Calculated properties

HgAsP [P1]
functional: r²SCAN
occupation n_5d per Hg atom: 9.9
mean energy of the filled mercury 5d states measured from the valence band edge: -6.82 eV
occupation n_4s per As atom: 1.8
mean energy of the filled arsenic 4s states measured from the valence band edge: -10.69 eV
occupation n_4p per As atom: 3.4
mean energy of the filled arsenic 4p states measured from the valence band edge: -3.49 eV

InRhTb [P-62m]
functional: r²SCAN
occupation n_5d per Tb atom: 2.0
centroid of the occupied Tb 5d PDOS (EF = 0): -2.35 eV
occupation n_4d per Rh atom: 8.5
centroid of the occupied Rh 4d PDOS (EF = 0): -2.23 eV
occupation n_5s per In atom: 1.1
centroid of the occupied In 5s PDOS (EF = 0): -5.98 eV

ZrNbFe [Amm2]
functional: r²SCAN
occupation n_4d per Zr atom: 3.0
centroid of the occupied Zr 4d PDOS (EF = 0): -1.66 eV
occupation n_4d per Nb atom: 4.4
centroid of the occupied Nb 4d PDOS (EF = 0): -1.91 eV
occupation n_3d per Fe atom: 6.7
centroid of the occupied Fe 3d PDOS (EF = 0): -2.43 eV

FeCoIr3 [R3m]
functional: r²SCAN
occupation n_3d per Fe atom: 6.6
centroid of the occupied Fe 3d PDOS (EF = 0): -3.18 eV
occupation n_3d per Co atom: 7.7
centroid of the occupied Co 3d PDOS (EF = 0): -2.73 eV
occupation n_5d per Ir atom: 7.9
centroid of the occupied Ir 5d PDOS (EF = 0): -3.70 eV

C7H4AsF7N4S3 [P-1]
functional: r2SCAN+rVV10
occupation n_4p per As atom: 0.9
mean energy of the filled arsenic 4p states measured from the valence band edge: -7.28 eV
occupation n_2p per N atom: 3.4
mean energy of the filled nitrogen 2p states measured from the valence band edge: -3.77 eV
occupation n_3p per S atom: 2.7
mean energy of the filled sulfur 3p states measured from the valence band edge: -4.63 eV

YCu2Al [P63/mmc]
functional: r²SCAN
occupation n_4d per Y atom: 2.2
centroid of the occupied Y 4d PDOS (EF = 0): -2.31 eV
occupation n_3d per Cu atom: 9.7
centroid of the occupied Cu 3d PDOS (EF = 0): -3.45 eV
occupation n_3p per Al atom: 2.7
centroid of the occupied Al 3p PDOS (EF = 0): -2.68 eV

silver tetrathiophosphate (Ag3PS4) [P-43n]
functional: r²SCAN
occupation n_4d per Ag atom: 9.9
mean energy of the filled silver 4d states measured from the valence band edge: -3.64 eV
occupation n_3p per P atom: 2.8
occupation n_3p per S atom: 4.7
mean energy of the filled sulfur 3p states measured from the valence band edge: -3.81 eV

Ta3GaC [Cmcm]
functional: r²SCAN
occupation n_2p per C atom: 3.3
centroid of the occupied C 2p PDOS (EF = 0): -4.86 eV

Al2InPdSc4 [R-3m]
functional: r²SCAN
occupation n_3d per Sc atom: 1.9
centroid of the occupied Sc 3d PDOS (EF = 0): -1.97 eV
occupation n_4d per Pd atom: 9.2
centroid of the occupied Pd 4d PDOS (EF = 0): -3.52 eV
occupation n_5s per In atom: 1.2
centroid of the occupied In 5s PDOS (EF = 0): -6.36 eV

scandium sesquisulfide (Sc2S3) [C2/c]
functional: r²SCAN
occupation n_3d per Sc atom: 1.6
occupation n_3p per S atom: 4.8
mean energy of the filled sulfur 3p states measured from the valence band edge: -2.27 eV

BaAlB4O8(OH)·H2O [C2/c]
functional: r²SCAN
occupation n_5p per Ba atom: 5.9
mean energy of the filled barium 5p states measured from the valence band edge: -9.90 eV
occupation n_3p per Al atom: 0.7
mean energy of the filled aluminum 3p states measured from the valence band edge: -3.78 eV
occupation n_1s per H atom: 0.4
mean energy of the filled hydrogen 1s states measured from the valence band edge: -6.22 eV

CuGeTi [Pnma]
functional: r²SCAN
occupation n_4p per Ge atom: 3.5
centroid of the occupied Ge 4p PDOS (EF = 0): -3.67 eV

BaGa5PdPt [Imm2]
functional: r²SCAN
occupation n_5p per Ba atom: 5.9
centroid of the occupied Ba 5p PDOS (EF = 0): -13.43 eV
occupation n_4d per Pd atom: 9.2
centroid of the occupied Pd 4d PDOS (EF = 0): -3.87 eV
occupation n_5d per Pt atom: 9.0
centroid of the occupied Pt 5d PDOS (EF = 0): -3.97 eV

AmFMo2O7 [P2/c]
functional: r²SCAN
occupation n_2p per O atom: 4.7
mean energy of the filled oxygen 2p states measured from the valence band edge: -4.11 eV
occupation n_2p per F atom: 5.4
mean energy of the filled fluorine 2p states measured from the valence band edge: -5.53 eV

B4IrLa2Ru4 [Fmmm]
functional: r²SCAN
occupation n_5d per Ir atom: 7.8
centroid of the occupied Ir 5d PDOS (EF = 0): -3.00 eV
occupation n_2p per B atom: 2.3
centroid of the occupied B 2p PDOS (EF = 0): -3.60 eV

Br2SSeZr [P-1]
functional: r2SCAN+rVV10
occupation n_4d per Zr atom: 2.7
occupation n_4p per Se atom: 4.1
mean energy of the filled selenium 4p states measured from the valence band edge: -2.66 eV
occupation n_3p per S atom: 4.3
mean energy of the filled sulfur 3p states measured from the valence band edge: -3.29 eV
occupation n_4p per Br atom: 5.3

ZnPd2AuO6 [Cmmm]
functional: r²SCAN
occupation n_2p per O atom: 4.9
centroid of the occupied O 2p PDOS (EF = 0): -4.74 eV

CoFeGaSi [F-43m]
functional: r²SCAN
occupation n_4p per Ga atom: 2.4
centroid of the occupied Ga 4p PDOS (EF = 0): -5.35 eV
occupation n_3p per Si atom: 2.8
centroid of the occupied Si 3p PDOS (EF = 0): -5.30 eV

C4Lu4Ni13 [Cmmm]
functional: r²SCAN
occupation n_2p per C atom: 3.5
centroid of the occupied C 2p PDOS (EF = 0): -5.75 eV

Mg2Na2S6U [C2/m]
functional: r²SCAN
occupation n_6d per U atom: 2.9
occupation n_5f per U atom: 2.8
mean energy of the filled uranium 5f states measured from the valence band edge: -1.10 eV
occupation n_3p per S atom: 4.8
mean energy of the filled sulfur 3p states measured from the valence band edge: -1.65 eV

Ba3C3CoN3 [P63/m]
functional: r²SCAN
occupation n_5p per Ba atom: 5.9
mean energy of the filled barium 5p states measured from the valence band edge: -13.82 eV
occupation n_3d per Co atom: 7.8
mean energy of the filled cobalt 3d states measured from the valence band edge: -2.07 eV
occupation n_2p per C atom: 2.8
mean energy of the filled carbon 2p states measured from the valence band edge: -5.42 eV

C8H13N2O5P [Pc]
functional: r2SCAN+rVV10
occupation n_2p per C atom: 2.8
mean energy of the filled carbon 2p states measured from the valence band edge: -4.92 eV
occupation n_1s per H atom: 0.6
mean energy of the filled hydrogen 1s states measured from the valence band edge: -5.29 eV
occupation n_3p per P atom: 1.3
mean energy of the filled phosphorus 3p states measured from the valence band edge: -5.44 eV

CaSb3Ti [Pbcm]
functional: r2SCAN+rVV10
occupation n_3d per Ti atom: 3.0
centroid of the occupied Ti 3d PDOS (EF = 0): -1.76 eV
occupation n_5s per Sb atom: 1.7
centroid of the occupied Sb 5s PDOS (EF = 0): -9.25 eV
occupation n_5p per Sb atom: 3.8
centroid of the occupied Sb 5p PDOS (EF = 0): -2.63 eV

AuCuP2Rb4 [C2/m]
functional: r2SCAN+rVV10
occupation n_4p per Rb atom: 6.0
mean energy of the filled rubidium 4p states measured from the valence band edge: -12.39 eV
occupation n_3d per Cu atom: 9.8
mean energy of the filled copper 3d states measured from the valence band edge: -2.15 eV
occupation n_5d per Au atom: 9.7
mean energy of the filled gold 5d states measured from the valence band edge: -4.13 eV